First-principles data

## monoclinic LiNCO (space group Cm)
SCAN results
mean electron mass: 0.67 electron masses

## tetragonal YSc$_2$InN$_4$ (space group I4/mmm)
PBEsol results
mean electron mass: 0.30 electron masses

## YNbO4 (space group P21)
PBE results
mean electron mass: 1.52 electron masses

## Se8S (space group P1)
PBEsol+D3 results
mean electron mass: 0.11 electron masses